DFT results

With LAK + Boltzmann transport with a constant relaxation time, we obtain for C15 HfNi2 (r2SCAN structure) (remark: the same calculation in r2SCAN missed its lab check on Hall coefficients for a constant mean free path; the mean Hall coefficient's sign depends on the scattering that is assumed) an ordinary weak-field Hall coefficient at 295 K (negative if electron-like) of 7.45 ×10⁻¹⁰ m³/C.
Calculations on the gas-phase reaction LaF3 → LaF2 + F with a collision-limit estimate on PBE0-D3(BJ) (remark: not checked against measurements) yield a log10 of an upper bound on the high-pressure rate constant in s⁻¹ (200 °C) of -53.3, a log10 of an upper bound on the high-pressure rate constant in s⁻¹ (300 °C) of -41.1 and a log10 of an upper bound on the high-pressure rate constant in s⁻¹ (400 °C) of -32.5.
With rev-vdW-DF2//r²SCAN+rVV10, we obtain for MoO2Cl2 adsorbed on a full inhibitor layer of aniline (bound by aniline + OH* → C6H6N* + H2O; 3.9 per nm²) on amorphous Ta2O5 film surface with an areal OH density of 4.7/nm² (1.27 nm² cell) (remark: not checked against measurements; one patch of a glass that a learned potential made; the slab has a lower form) a molecular adsorption energy (negative if bound) of -0.44 eV.
Calculations on adsorbed SiCl4 on bare Pt(111) (coverage 0.94 per nm², intact) with r²SCAN+rVV10 (remark: partly dissociated, with a bond stretched by over 18%; at best metastable, as a reacted form is lower in r2SCAN+rVV10) yield a shortest bond from adsorbate Cl to surface Pt of 2.37 Å, a shortest bond from adsorbate Si to surface Pt of 2.28 Å and a largest change in Si-Cl bond length on adsorption of 0.397 Å.
With rev-vdW-DF2, we obtain for the splitting of adsorbed O2 into 2 adsorbed oxygen atoms on the rhodium (111) surface carrying 2.0 CH2CHCH2 species per square nanometer (1.01 nm² cell) a O-O distance in the transition state (breaking bond) of 1.63 Å, a magnitude of the transition state's imaginary frequency (rigid slab) of 390 cm-1, a net Bader charge on the adsorbate in the transition state of -0.93 e and a zero-point correction to the forward barrier of -0.03 eV.
With transition-state theory on r²SCAN+rVV10, we obtain for the reaction MoO2Br2 → MoOBr2(H)* + O* (in which its Mo-O bond parts, with what it took from the surface in brackets) on H-capped silicon (100)-(2×1) surface, one H on each atom of the dimers (1.18 nm² cell, gas at 10 Pa) (remark: this method missed its lab check on sticking probabilities) a log10 of the net rate per site in s⁻¹, ignoring competing reactions (150 °C) of -6.9, a log10 of the net rate per site in s⁻¹, ignoring competing reactions (250 °C) of -5.8, a log10 of the net rate per site in s⁻¹, ignoring competing reactions (350 °C) of -5.1 and a log10 of the net rate per site in s⁻¹, ignoring competing reactions (450 °C) of -4.8.
With optB88-vdW//rev-vdW-DF2, we obtain for the reaction Al(CH3)2F* → Al(CH3)F* + CH3* on W(110) (remark: this method puts whole depositions too far uphill; a bond is so stretched that an adsorbate may be little more than its pieces) a reaction energy (each species adsorbed separately) of -0.45 eV.
Calculations on CH3NCH2* on Si-terminated Mo3Si(110) with rev-vdW-DF2 (remark: this method missed its lab check) yield an adsorption energy (negative if bound) of -1.68 eV and a formation energy (against CH4(g), NH3(g) and H2(g)) of 1.43 eV.
Calculations on the Cl⁻ + TaClBr⁺ ion-pair channel of gas-phase TaCl2Br under electron impact with CCSD(T)//ωB97X-D3(BJ) (remark: not checked against measurements; a ground state's spin is unsure) yield a thermochemical threshold energy at 0 K of 8.88 eV.
With LAK on r²SCAN geometries, we obtain for an O atom (bonded to 1 In, 1 Ga and 1 Zn; 2.56 Å from the defect) at an O vacancy holding two H (charge 0; as two H on metals; the missing O was bonded to 1 In and 3 Zn; nearest metals Zn at 1.9 Å, Zn at 2.1 Å, Zn at 2.3 Å, In at 2.6 Å and Zn at 3.1 Å) in amorphous In-Ga-Zn oxide (In:Ga:Zn = 1:1:4) (remark: such values missed their lab check; a learned potential made the glass) a quadrupole coupling C_Q of ¹⁷O of 2.43 MHz.
With PBEsol on r²SCAN geometries, we obtain for an extra La atom in amorphous silicon oxycarbide with 9% C and no H (charge 0, mean over cells' lowest sites) (remark: not checked against measurements; the glass is a bond-switching model) a solution energy (against bulk La) of -0.33 eV and a solution energy (against a free La atom) of -5.07 eV.
With rev-vdW-DF2, we obtain for Ti(NH3)I3* → Ti(NH2)I3* + H* on N/Ti-terminated TiN(100) (remark: this method missed its lab check) an activation barrier from the adsorbed reactant of 0.46 eV.